Computed values

Calculations on NaInI2 (sodium indium iodide) (R3m) with r2SCAN+rVV10 yield a per-atom electron population of the occupied In(5s) states of 1.9, a normalized first moment of the occupied In 5s projected density of states about the VBM of -2.98 eV, a per-atom electron population of the occupied In(5p) states of 0.9, a per-atom electron population of the occupied I(5p) states of 5.5 and a normalized first moment of the occupied I 5p projected density of states about the VBM of -2.11 eV.

With DFT-r2SCAN, we obtain for HfTcRuSb (hafnium technetium ruthenium antimonide) (F-43m) an E_form of -0.53 eV atom⁻¹.

With r2SCAN+rVV10 shifted to the HSE06 gap, we obtain for Sr2ScGaSe5 (Cmc21) a zero-frequency electronic refractive index of 2.52, an ε∞ of 6.35, a RI at 589 nm of 2.75, a static electronic birefringence of 0.072, an optical anisotropy Δn (589 nm) of 0.116 and a direct optical absorption onset E_onset at 1 μm⁻¹ of 2.31 eV.

With r2SCAN+rVV10 shifted to the HSE06 gap, we obtain for C15H11ClN4 (P-1) a calculated absorption onset relative to the band gap of 0.02 eV, a direct optical absorption onset E_onset at 10 μm⁻¹ of 2.84 eV, a direct absorption coefficient at 589 nm of 0.00 per μm and a maximum theoretical PV efficiency for a 0.5-micrometer-thick absorber (direct absorption only) of 6.5 %.

With DFT-r2SCAN, we obtain for SrZn2As2 (strontium zinc arsenide) (I4/mmm) an energy separation between the two highest valence bands of 0.30 eV.

Calculations on the Fe-Ni-Rh compound FeNi4Rh4 (I4/mmm) with DFT-r2SCAN yield a nearest-neighbour spacing d(Ni–Ni) of 2.51 Å, a shortest Fe–Rh distance of 2.59 Å and a nearest-neighbour spacing d(Rh–Rh) of 2.59 Å.

Calculations on RaV2O5 (radium vanadium oxide) (Pmmn) with r2SCAN+U yield a net magnetic moment μ of 0.00 μB/atom.

Calculations on Y2Pt4InSn3 (P-4m2) with DFT-r2SCAN yield a V/N of 21.7 Å³ per atom.

With DFT-r2SCAN, we obtain for BaAuSi3 (barium gold silicide) (I4mm) a V/N of 20.6 Å³ per atom.

Calculations on NaNbO2 (sodium niobium oxide) (P6_3/mmc) with r2SCAN + spin-orbit coupling yield a r2SCAN-calculated gap including spin-orbit effects of 1.71 eV.

With r2SCAN+rVV10, we obtain for Rb2ZrTe3 (P21/c) a V/N of 38.0 Å³ per atom.

With DFT-r2SCAN, we obtain for Pt2AuIn (I4/mmm) an elastic stiffness C11 of 229 GPa, an elastic stiffness C12 of 160 GPa, an elastic stiffness C13 of 171 GPa, an elastic stiffness C33 of 237 GPa, an elastic stiffness C44 of 57.5 GPa and an elastic stiffness C66 of 64.9 GPa.

With DFT-r2SCAN, we obtain for the La-Rh-Pd compound La3Rh8Pd (R-3m) an elastic stiffness C11 of 233 GPa, an elastic stiffness C12 of 137 GPa, an elastic stiffness C13 of 100 GPa, an elastic stiffness C33 of 226 GPa, an elastic stiffness C44 of 35.0 GPa and an elastic stiffness C14 of 18.5 GPa.

Calculations on ZnVO(SeO3)2 (P2_1/c) with r2SCAN+U yield a shear elastic modulus of 25.2 GPa, a Young's modulus of 62.4 GPa, a Poisson's ratio ν of 0.24, a density of 4.13 g/cc, a bulk modulus of 34.1 GPa and an elastic anisotropy index Aᵁ of 3.1. Experimentally, ZnVO(SeO3)2 (monoclinic) has a density of 4.131 g/cm³ (X-ray density).

With DFT-r2SCAN, we obtain for the Sc-Co-Al compound Sc6Co7Al16 (Fm-3m) a partial DOS of Sc 3d states at EF per eV and Sc atom of 0.53, a partial DOS of Co 3d states at EF per eV and Co atom of 0.53 and a partial DOS of Al 3p states at EF per eV and Al atom of 0.18.

Calculations on Sc2Pt4AlGe (scandium platinum aluminum germanide) (Amm2) with DFT-r2SCAN yield a real permittivity ε′ at 633 nm of 8.3 and a dielectric loss factor ε″ at 633 nm wavelength of 21.

With DFT-r2SCAN, we obtain for YAuAs2 (yttrium gold arsenide) (Cmce) a bare intraband plasma frequency ħω_p of 3.46 eV, a lowest principal unscreened plasma frequency of 1.17 eV, an energy of the lowest-lying plasmon of 15.13 eV, an absorptance averaged over the solar spectrum in the opaque limit of 47 %, a T_vis of a 10 nm film of 21 % and a spectral extent of optical hyperbolicity of 0.49 eV.

With r2SCAN+rVV10, we obtain for Rb5PtAs2 (rubidium platinum arsenide) (P6_3/mmc) an average Bader volume of Rb of 31.8 Å3, an average Bader volume of Pt of 35.0 Å3 and an average Bader volume of As of 48.8 Å3.

With r2SCAN+rVV10, we obtain for Sr3Ce2UP6 (strontium cerium uranium phosphide) (C2/m) a per-atom electron population of the occupied Ce(5d) states of 2.1, a per-atom electron population of the occupied Ce(4f) states of 1.0, a centroid of the occupied Ce 4f PDOS (EF = 0) of -0.62 eV, a per-atom electron population of the occupied U(6d) states of 2.8, a per-atom electron population of the occupied U(5f) states of 2.7 and a centroid of the occupied U 5f PDOS (EF = 0) of -1.01 eV.

With r2SCAN+rVV10, we obtain for Pt2SnSe6 (platinum tin selenide) (C2/m) a bulk modulus of 42 GPa.

With r2SCAN+rVV10, we obtain for CsAg3TiSe4 (cesium silver titanium selenide) (P-43m) a V/N of 30.7 Å³ per atom.

Calculations on the Ni-Au compound Ni2Au (Fd-3m) with DFT-r2SCAN yield an ε″ (interband, 0.5 eV) of 73, an ε″ (interband, 0.75 eV) of 44, an ε″ (interband, 1 eV) of 38, an ε″ (interband, 1.25 eV) of 28, an ε″ (interband, 1.5 eV) of 22 and an ε″ (interband, 2 eV) of 18.

Calculations on the Sc-Hf-Zr compound Sc6Hf2Zr (P-6m2) with DFT-r2SCAN yield a density of states at the Fermi level of 0.95 per eV per atom.

Calculations on the Y-Co-Al compound Y4Co4Al (C2/m) with DFT-r2SCAN yield an elastic stiffness C46 of 1.9 GPa.

Calculations on Sr2LaTaN4 (Pmn21) with DFT-r2SCAN yield a bulk modulus of 80.7 GPa.

With DFT-HSE06, we obtain for Ti5S8 (C2/m) a largest principal hole effective mass of 0.97 m₀, a m*_DOS,h of 0.57 m₀ and a valence-band effective DOS at room temperature of 1.1e+19 cm^-3.

With DFT-r2SCAN, we obtain for hcp Au an average Bader volume of Au of 17.6 Å3.

Calculations on Ca2RuO4 (calcium ruthenium oxide) (I4/mmm) with DFT-r2SCAN yield a calculated E_CBM − E_VBM in the gapped spin channel of 0.43 eV.

With r2SCAN+rVV10, we obtain for LiZnIn2Br5 (lithium zinc indium bromide) (Cmc2_1) a distance to the convex hull of 18 meV per atom, an atomisation energy per atom of 2.81 eV atom⁻¹ and a density of 4.50 g/cc.

Calculations on Ge2IF3 (C2221) with r2SCAN+rVV10 yield a V/N of 20.2 Å³ per atom.

Calculations on the Sr-Rh-Ga compound SrRh2Ga2 (P4/nmm) with DFT-r2SCAN yield an unscreened plasma frequency of 3.58 eV, a root-mean-square Fermi velocity of 5.08 ×10⁵ m/s, an interconnect figure of merit ρλ of 20.4 ×10⁻¹⁶ Ω m², a lowest Drude plasma frequency of 2.43 eV, a Drude plasma energy (maximum over directions) of 4.03 eV and a resistivity–mean free path product along the best axis of 16.2 ×10⁻¹⁶ Ω m².

Calculations on BeICl (C2/m) with DFT-HSE06 yield a calculated smallest valence-to-conduction band separation at the same k-point of 6.07 eV, a calculated Eg (with SOC) of 5.72 eV and a calculated SOC-corrected minimum direct gap of 5.84 eV.